With LAK on r2SCAN geometries, we obtain for a Ga atom (bonded to 4 O at 1.84 to 1.99 Å) in a-InGaO (In:Ga = 1:2) (no defects, quench #7) (remark: such values missed their lab check; a learned potential made the glass) a NQCC C_Q for Ga-71 of 25.8 MHz.
Calculations on a Ga atom (bonded to 4 O; 3.79 Å from the defect) at interstitial H (charge -1; as H on metal; nearest metals Ga at 1.6 Å, Ga at 2.7 Å, Ga at 3.2 Å, Ga at 3.2 Å and Zn at 3.4 Å) in a-GaZnO (Ga:Zn = 5:1) with LAK on r2SCAN geometries (remark: such values missed their lab check; a learned potential made the glass; usually not the lowest form at this charge; includes a lasting rearrangement of the glass) yield a NQCC C_Q for Ga-71 of -23.0 MHz.